First-principles data

Compound, Space group, System, Theory, Result
Y2AuMg, Fm-3m, -, PET-OMat-S (machine-learned potential), volume per atom 24.9 Å3/atom
tetragonal WFe3Si2, "P4/mmm, No. 123", at 12 gigapascals, SCAN+rVV10, N(E) within ~0.2 eV of EF 0.347 states/eV per atom
monoclinic RbCaVI2Cl4, "C2, No. 5", magnetic ordering: ferromagnetic, mBEEF, largest local magnetic moment (spin contribution) 1.962 μB
trigonal Ga5Al3Se5S3, "P3m1, No. 156", "+1.5% [1-100] uniaxial strain, lateral dimensions fixed", HSE06+D3, ⟨dNN⟩ 2.407 angstrom; d_min(Ga–first shell) 2.361 angstrom; first-shell Ga bond distance (max.) 2.497 angstrom
orthorhombic MoNiAg2Al6, "Amm2, No. 38", at 3 gigapascals, PBEsol, N(E) within ~0.2 eV of EF 0.332 states/eV per atom
Hg3STe2, C2, C2 order with 38% unlike pairs, r2SCAN, calculated E_gap 1.03 eV
monoclinic InAlBSb3, "Cc, No. 9", -, PBEsol, "E − E(Cm order, 71% unlike pairs) 0.723 meV/atom"
rutile vanadium dioxide, "P42/mnm, No. 136", -, optB86b-vdW, magnetic moment 0.33 Bohr magnetons per atom